Calculated properties

bare Ir(111) surface, surface Ir atom (bonded to 9 Ir, and to S of the adsorbate; 0.1 Å above the adsorbate-free surface's top heavy atom) beside intact adsorbed EtSH, areal coverage of 0.98 per square nanometer
functional: r2SCAN on r2SCAN+rVV10 geometries
ground-state partial charge on Ir from Bader analysis: -0.01 e
Bader charge on core-ionised Ir, counting the hole's positive charge: -0.16 e